At the harmonic free energies on RPBE//rev-vdW-DF2 level, the NO adlayer on the Si/Ti-terminated C54-TiSi2(131) surface (a < b < c) (slab cell with a surface area of 1.11 nm²) (remark: not checked against measurements; rough, and ignores reactions; a lower bound, as no denser layer was counted) shows a steady coverage at thermodynamic equilibrium under 10 Pa NO at 200 °C of 5.4 per nm².

According to harmonic free energies on optB88-vdW//rev-vdW-DF2, a layer of adsorbed CO on silicon-terminated Mo5Si3 (110) (slab cell with a surface area of 1.01 nm²) (remark: not checked against measurements; rough, and ignores reactions) has a steady coverage at thermodynamic equilibrium under 10 Pa CO at 200 °C of 4.0 per nm², a steady coverage at thermodynamic equilibrium under 10 Pa CO at 300 °C of 1.0 per nm² and a steady coverage at thermodynamic equilibrium under 10 Pa CO at 400 °C of 1.0 per nm².

According to harmonic free energies on RPBE//rev-vdW-DF2, an overlayer of atomic chlorine on the Sc/Si-terminated (010) surface of ScSi (lattice parameters c < a < b) (slab cell with a surface area of 1.16 nm²) (remark: not checked against measurements; rough, and ignores reactions; a lower bound, as no denser layer was counted) has a steady coverage at thermodynamic equilibrium under 10 Pa Cl2 at 200 °C of 10.3 per nm² and a steady coverage at thermodynamic equilibrium under 10 Pa Cl2 at 300 °C of 7.7 per nm².

According to harmonic free energies on rev-vdW-DF2, an adlayer of atomic I on Si-terminated HfSi(210) (axes b < c < a) (1.07 nm² cell) (remark: not checked against measurements; rough, and ignores reactions) has a steady coverage at thermodynamic equilibrium under 10 Pa I2 at 200 °C of 6.5 per nm², a steady coverage at thermodynamic equilibrium under 10 Pa I2 at 300 °C of 6.5 per nm² and a steady coverage at thermodynamic equilibrium under 10 Pa I2 at 400 °C of 6.5 per nm².